Q: What does r2SCAN+rVV10 give for Li6SiO4Cl2 (F-43m)?
A: The EFG asymmetry parameter η at Li is 0.21 and the ⁷Li quadrupolar coupling constant is 0.418 MHz.